Simulation summary

formula & symmetry & system & theory & remark & result \\
\hline
Cd$_4$Te$_3$S & P$\bar{4}$3m & - & DFT (r2SCAN) & - & highest zone-center phonon frequency of the computed cell 234.6 cm^-1; ΔH$_{mix}$ relative to CdTe (F$\bar{4}$3m) and CdS (F$\bar{4}$3m) 27.40 meV atom⁻¹ \\
ZrRuSi2 & R-3m & on the lattice of ZrCoSi2 & DFT-PBEsol & without LO-TO splitting & highest phonon wavenumber at q = 0 (without LO–TO splitting) 449 cm^-1 \\
HgCa$_2$F$_6$ & Immm & (001) plane strained biaxially by -2.4% & DFT (r2SCAN) & - & longest F–X distance (X = first-shell neighbor) 2.787 Å; lattice strain perpendicular to the (001) planes 2.558 % \\
Sc6GaN7 & I4/mmm & - & hybrid DFT (HSE06) & - & formation energy from the elements -1.79 eV per atom \\
Cs$_2$Sb$_2$STe$_2$Se & P1 & - & DFT-PBEsol & - & B$_0$ 10 GPa \\
Ti$_3$ZrN$_4$O$_2$ & Amm2 & - & DFT (LDA) & - & formation energy from the elements -2.33 eV per atom \\
InAl3GaPAs4 & Cm & - & hybrid DFT (HSE06) & - & formation energy from the elements -0.54 eV per atom \\
Cd$_2$MgBeTe$_2$Se$_2$ & Cmm2 & - & r2SCAN-L & - & volume per atom 28.0 Å³/atom \\
TiSiC$_2$ & P3m1 & - & PET-OMAD-S (machine-learned potential) & - & formation energy from the elements -0.10 eV per atom \\
3R-CuScO$_2$ & - & uniaxial [1$\bar{1}$00] strain of -2.4%, laterally clamped & DFT-PBEsol & - & E(ε) − E(0) 5.074 meV atom⁻¹; σ (uniaxial, tension positive) -5.488 GPa \\
MgCu2Zn3 & P6/mmm & - & DFT-PBEsol & - & mean density of states in a window of roughly ±0.2 eV centred on E$_F$ 0.271 states/eV per atom; direction-averaged Drude plasma frequency 6.765 eV; Drude plasma frequency for light polarized in the basal plane 6.115 eV; c-axis unscreened plasma energy 7.905 eV; orientation-averaged ρλ product 11.09 10⁻¹⁶ Ω m²; product of resistivity and electron mean free path in the ab plane 12.91 10⁻¹⁶ Ω m² \\
GaNi$_2$Y & P6$_3$/mmc & - & SevenNet-0 (machine-learned potential) & - & B$_0$ 89 GPa \\
Ni$_2$C & I4/mcm & - & AM05 & - & mean density of states in a window of roughly ±0.2 eV centred on E$_F$ 0.419 states/eV per atom \\
BaAgGa3 & I4mm & - & OFR2 & - & formation energy from the elements -0.40 eV per atom \\
MnCaTe$_2$O$_8$ & C2/m & - & hybrid DFT (HSE06) & - & formation energy from the elements -1.31 eV per atom \\
Ag$_4$CuZn & C2/m & - & DFT (r2SCAN) & without LO-TO splitting & highest phonon wavenumber at q = 0 (without LO–TO splitting) 186 cm^-1 \\